First-principles data

According to B3LYP-D4/C-PCM with no outer waters, [WO(H2PO4)2(OH)2(H2O)] in aqueous solution (distorted octahedral, singlet, ligand bound by 2 phosphoryl O, protonated at phosphoryl O ×4; ligand, in any protonation state: phosphate) has a shortest bond length from W to the ligand's phosphoryl O of 1.977 Å, a longest bond length from W to the ligand's phosphoryl O of 1.994 Å, a W–O(oxido) bond length of 1.702 Å, a W–O(hydroxide) bond distance of 1.888 Å and a W–O(water) bond distance of 2.406 Å.